DFT results

* bare amorphous Al2O3, reaction Ru(tmm)(CO)3 → Ru(tmm)(CO)2* + CO (Ru(tmm)(CO)3 = tricarbonyl(trimethylenemethane)ruthenium) at a full inhibitor layer of (dimethylamino)trimethylsilane (bound by SiMe3(NMe2) → SiC4H12N* + CH3*; 0.9 per nm²), 1.11 nm² cell, gas at 10 Pa: transition-state theory on r²SCAN+rVV10 (remark: not checked against measurements; an unconfirmed saddle; one patch of a glass that a learned potential made; the separated products may be too high; with estimated vibrations) log10 of the net rate per site in s⁻¹ at 150 °C, ignoring competing reactions -10.4, log10 of the net rate per site in s⁻¹ at 250 °C, ignoring competing reactions -8.6, log10 of the net rate per site in s⁻¹ at 350 °C, ignoring competing reactions -7.3